Simulation summary

## amorphous InGaZnO4 of low density (5.24 g/cm³), Ga atom (bonded to 4 O; 3.50 Å from the defect) at an O vacancy (charge +2; the missing O was bonded to 1 In and 2 Ga; nearest metals Ga at 1.9 Å, Ga at 2.2 Å, In at 2.7 Å, Ga at 3.2 Å and Zn at 3.5 Å)
HSE06 on r2SCAN geometries results
remark: such values missed their lab check; a learned potential made the glass; the sign means little, as η is near 1
⁷¹Ga QCC (C_Q): -27.6 MHz